{"compound": "3C-SiC", "space_group": "F-43m", "system": "Sc on C's site, charge +1, Sc relaxed off the site, like an interstitial beside a vacancy", "method": "PBEsol (partly with r2SCAN force constants) + T-matrix", "remark": "not checked against measurements; the defect's scattering is probably a little low; a weak resonance can come from the cell's size; from a small supercell, whose images affect the defect strongly", "resonance frequency for phonon scattering [THz]": 5.7}